Calculated properties

AgCaLa [I4mm, #107], fixed CaLaZn cell by SevenNet-l3i5 (machine-learned potential) => elastic stiffness c44 15.15 GPa, polycrystalline Poisson's ratio ν (Hill average) 0.321, longitudinal sound velocity v_l (polycrystalline) 3.187 km/s, polycrystalline transverse sound velocity 1.637 km/s, θ_D from elastic constants 174.0 K